TiN (100), bare, reaction C2H5S* → C2H4 + S* + H* at a full inhibitor layer of diethyl sulfide (bound by Et2S → C2H5S* + C2H5*; 2.2 per nm²), 1.78 nm² cell / optB88-vdW//r²SCAN+rVV10 (remark: r2SCAN+rVV10 missed its lab check on layers' densities and losses) / activation barrier 1.89 eV / reaction energy (to the adsorbed products) 1.44 eV / reaction energy (to the separated products) 1.88 eV / desorption energy of the gaseous product 0.44 eV
amorphous HfO2 with 6.7 OH per nm², reaction C6H15OSi* + H2O → C6H16OSi + OH* at a full inhibitor layer of butyl(dimethylamino)dimethylsilane (bound by SiMe2(nBu)(NMe2) + H* → SiC6H15* + C2H7N; 2.5 per nm²), 1.19 nm² cell / r²SCAN+rVV10 (remark: this method missed its lab check on layers' densities and losses; one patch of a glass that a learned potential made; other bonds change too) / reaction energy (from the separated reactants to the adsorbed products) -0.49 eV / reaction energy (from the separated reactants to the separated products) 0.69 eV / desorption energy of the gaseous product 1.18 eV
bare Ru(0001), (tert-butylimido)tris(dimethylamido)tantalum adsorbed on a full inhibitor layer of butanethiol (bound by BuSH → C4H9S* + ½ H2; 5.7 per nm²), 1.57 nm² cell / r²SCAN+rVV10 (remark: not checked against measurements) / molecular adsorption energy (negative if bound) -0.75 eV
amorphous SiO2 surface with an OH density of 4.1 nm⁻², reaction O-[C3H9Si]* + TiBr4 → O-TiBr3* + [C3H9Si]Br at a full inhibitor layer of (dimethylamino)trimethylsilane (bound by SiMe3(NMe2) + H* → SiC3H9* + C2H7N; 2.8 per nm²), 1.45 nm² cell / r²SCAN+rVV10 (remark: one patch of a glass that a learned potential made; the slab has a lower form) / Bader charge of the reacting O atom at the transition state -1.50 e / Bader charge of the reacting Si atom at the transition state 2.79 e / Bader charge of the reacting Ti atom at the transition state 1.98 e / Bader charge of the reacting Br atom at the transition state -0.54 e
clean (111) facet of Cu, bis(hexafluoroacetylacetonato)copper adsorbed on a full inhibitor layer of aniline (bound by aniline → C6H6N* + ½ H2; 5.4 per nm²), less one molecule per cell,, 1.48 nm² cell, gas at 10 Pa / transition-state theory on r²SCAN+rVV10 (remark: not checked against measurements; crowded by its periodic images; with estimated vibrations) / log10 of the equilibrium fractional coverage by the intact molecule, ignoring reactions (250 °C) -6.6
clean (110) facet of W, reaction AlMe2(OiPr) → AlC4H10O* + CH3* (AlMe2(OiPr) = isopropoxodimethylaluminium) at a full inhibitor layer of butanethiol (bound by BuSH → C4H9S* + ½ H2; 6.1 per nm²), less one molecule per cell,, 1.48 nm² cell / r²SCAN+rVV10 (remark: not checked against measurements; the inhibitors move aside, over an unknown barrier; the reference layer relaxed to a lower form; the top may be a constrained point on the way into the layer) / transition-state energy (relative to the separated reactants) 0.51 eV / shift of the transition-state energy by the inhibitor (inhibited less uninhibited surface, each at its best site) 3.49 eV